DFT results

MACE-MPA-0 (machine-learned potential) gives trigonal AlPbSb (P-3m1) (remark: doubtful: it relaxed to a cell whose proportions differ from the given one's by over 8%) a cell volume per atom of 34.4 Å^3/atom.
hybrid DFT (HSE06) predicts that Li2KICl2 (I-42m) has a computed bandgap energy of 5.59 eV.
TASK predicts that C26H12S8 (P-1) (at 2 GPa) (remark: doubtful) has a directional harmonic mean hole mass ⟨1/mh*⟩⁻¹ of 0.862 m_e.
MACE-MPA-0 (machine-learned potential) gives trigonal Nb6PdGa (P-3) a polycrystalline shear wave velocity of 2.752 km s⁻¹ and a Debye temperature from elastic constants of 352.8 K.
HSE06+D3 gives C10H6Te2 (P-1) (-3.6% biaxial strain in the (001) plane, other dimensions held) a computed minimum direct band gap of 2.771 eV and a directional harmonic mean hole mass ⟨1/mh*⟩⁻¹ of 1.671 m_e.
DFT (PBEsol) predicts that tetragonal MnAu5Al (P4/mmm) has a cell volume per atom of 17.2 Å^3/atom.
evGW0@r2SCAN predicts that orthorhombic HIrS2 (Pmn2_1) has a strong optical absorption onset E_onset at 10 μm⁻¹ of 2.104 eV, an index of refraction n for 193 nm light of 1.959 and an extinction coefficient k at 193 nm of 1.320.
BLYP gives orthorhombic Ni5PtSi3 (Amm2) a DOS within ~0.2 eV of EF of 0.248 states/eV per atom.
DFT (PBEsol) gives trigonal MgInMnCl6 (P312) a DOS within ~0.2 eV of EF of 0.184 states/eV per atom, a spin polarization near the Fermi level of -27.93 % and a largest local magnetic moment (spin contribution) of 4.211 μ_B.
HSE12 predicts that Ir2Rh4Al3Ga3 (Pmmm) has a computed bandgap energy of 0.00 eV.
hybrid DFT (HSE06) predicts that monoclinic In2GaPAs2 (Pm) (remark: doubtful: it includes the strain energy of another functional's geometry) has an E_form of -0.36 eV per atom.
DFT (PBEsol) predicts that CaNb2S6 (C2/m) has a polycrystalline shear wave velocity of 2.232 km s⁻¹ and a Debye temperature from elastic constants of 259.6 K.